DFT results

compound; symmetry; case; method; remark; result; lab value
Sr2SCl2; P-3m1; same cell size and shape as Ca2SCl2; rVV10; -; lowest optical phonon at the zone centre (negative if imaginary) 89.95 cm⁻¹; -
HgSbAs; R3m; -; PBEsol; -; lowest optical phonon at the zone centre (negative if imaginary) 46.03 cm⁻¹; -
B19 PtV; -; ε_[010] = +0.8%, uniaxial; r2SCAN; -; lowest optical phonon at the zone centre (negative if imaginary) 73.27 cm⁻¹; -
NiFeHfSi2; I-4m2; uniaxial [001] strain of -2.4%, laterally clamped; r2SCAN; -; lowest optical phonon at the zone centre (negative if imaginary) 143.0 cm⁻¹; -
TlLiNa2I4; Cmmm; (010) biaxial strain, ε = +1%; r2SCAN; -; "lowest optical phonon at the zone centre (negative if imaginary) 33.26 cm⁻¹; mean electronic relative permittivity 3.850; long-wavelength refractive index (mean over directions) 1.962"; -
Zr3S2Se4; R3; -; PET-OMat-S+D3(BJ) (machine-learned potential); -; lowest optical phonon at the zone centre (negative if imaginary) 70.90 cm⁻¹; -
ZnPb3Se2Te2; Amm2; -; PBEsol; -; lowest optical phonon at the zone centre (negative if imaginary) 26.78 cm⁻¹; -
Cu3Rh; P-6m2; -; PBEsol; -; "lowest optical phonon at the zone centre (negative if imaginary) 78.66 cm⁻¹; resistivity from phonons at 300 K (in the basal plane) 7.217 μΩ cm; resistivity from phonons at 300 K (along c) 9.536 μΩ cm; electron-phonon coupling constant λ 0.329; electrons' mean free path at 300 K 10.70 nm"; -
Ta2CN; P3m1; (0001) biaxial strain, ε = -3%; HSE06; -; lowest optical phonon at the zone centre (negative if imaginary) 73.15 cm⁻¹; -
CdPb4STe4; R-3m; at 4 GPa; CHGNet 0.3.0 (machine-learned potential); -; lowest optical phonon at the zone centre (negative if imaginary) 21.35 cm⁻¹; -
GaZnAgS3; Cm; -; PET-OMAD-S (machine-learned potential); -; lowest optical phonon at the zone centre (negative if imaginary) 48.93 cm⁻¹; -
ZnLiPO4; I-4; ε_[100] = +0.5%, uniaxial; PBEsol; -; "lowest optical phonon at the zone centre (negative if imaginary) 166.2 cm⁻¹; mean electronic relative permittivity 2.748; long-wavelength refractive index (mean over directions) 1.658"; -
TaNbPd; P4/nmm; -; PET-MAD-S 1.6 (machine-learned potential); -; lowest optical phonon at the zone centre (negative if imaginary) 73.73 cm⁻¹; -
GaFe2Mn; Fm-3m; same cell size and shape as MnFe2Si; HSE06; doubtful; lowest optical phonon at the zone centre (negative if imaginary) -345.4 cm⁻¹; -
NaGeAs; P6_3mc; -; PET-OMat-S (machine-learned potential); -; "lowest optical phonon at the zone centre (negative if imaginary) 36.18 cm⁻¹; mean lattice thermal conductivity at 300 K 2.654 W/(m K); lattice thermal conductivity across the c axis at 300 K 3.415 W/(m K); lattice thermal conductivity along the c axis at 300 K 1.133 W/(m K); mean lattice thermal conductivity at 300 K with a single isotope of each element 2.691 W/(m K)"; -
ZnCrF6; R-3; +2.4% uniaxial strain along [0001]; MACE-MPA-0 (machine-learned potential); -; lowest optical phonon at the zone centre (negative if imaginary) 99.18 cm⁻¹; -
V2HfO4; I4_1/amd; -; r2SCAN; -; lowest optical phonon at the zone centre (negative if imaginary) 39.42 cm⁻¹; -
ZrPbO3; P2_1/m; at 8 GPa; PBEsol; -; "lowest optical phonon at the zone centre (negative if imaginary) 57.32 cm⁻¹; mean electronic relative permittivity 6.687; long-wavelength refractive index (mean over directions) 2.586"; ZrPbO3 (Pbam) at ambient pressure: electronic permittivity 4.8, refractive index 2.2 (at 589 nm, greatest principal value)
MgBa2; I4/mmm; same cell size and shape as Ba2Al; HSE06; -; lowest optical phonon at the zone centre (negative if imaginary) 62.98 cm⁻¹; -
Sn4GeS4Se6; P3m1; -; r²SCAN+D3(BJ); -; lowest optical phonon at the zone centre (negative if imaginary) 13.12 cm⁻¹; -
Al7Ru; P4/mmm; -; PBEsol; -; "lowest optical phonon at the zone centre (negative if imaginary) 91.09 cm⁻¹; resistivity from phonons at 300 K (in the basal plane) 11.10 μΩ cm; resistivity from phonons at 300 K (along c) 17.59 μΩ cm; electron-phonon coupling constant λ 0.543; electrons' mean free path at 300 K 7.740 nm"; -
BiAl4AsSb2; R3m; -; PET-OMAD-S (machine-learned potential); -; lowest optical phonon at the zone centre (negative if imaginary) 34.69 cm⁻¹; -
Ga2Al2P2NSb; Pmm2; -; r2SCAN; -; lowest optical phonon at the zone centre (negative if imaginary) 72.21 cm⁻¹; -
LaCuSb; I41md; -; MACE-MPA-0 (machine-learned potential); -; lowest optical phonon at the zone centre (negative if imaginary) 46.93 cm⁻¹; -
Cr3Si-type PtTi3; -; strained +1.5% in shear between [001] and [110]; r2SCAN; -; lowest optical phonon at the zone centre (negative if imaginary) 115.3 cm⁻¹; -
K3ScCl6; R-3; +2.4% uniaxial strain along [0001], other dimensions held; MACE-MPA-0 (machine-learned potential); -; lowest optical phonon at the zone centre (negative if imaginary) 45.50 cm⁻¹; -
TaW5; Cmmm; -; HSE06; -; lowest optical phonon at the zone centre (negative if imaginary) 156.4 cm⁻¹; -
Hg2CdMgSe4; I-42m; -; r2SCAN; -; lowest optical phonon at the zone centre (negative if imaginary) 21.78 cm⁻¹; -
Cu2AuLa; R3m; -; HSE06; -; lowest optical phonon at the zone centre (negative if imaginary) 69.71 cm⁻¹; -
InGa4PAs4; R3m; -0.75% biaxial strain in the (0001) plane; r2SCAN; -; lowest optical phonon at the zone centre (negative if imaginary) 39.51 cm⁻¹; -
NbAlBa2O6; Fm-3m; ε_[111] = +2%, uniaxial; r2SCAN; -; "lowest optical phonon at the zone centre (negative if imaginary) 130.4 cm⁻¹; mean electronic relative permittivity 4.529; long-wavelength refractive index (mean over directions) 2.128; birefringence (extraordinary less ordinary index) 0.009"; -
AgSrAsO4; Cmcm; same cell size and shape as CaAgAsO4; PBEsol; -; lowest optical phonon at the zone centre (negative if imaginary) -70.33 cm⁻¹; -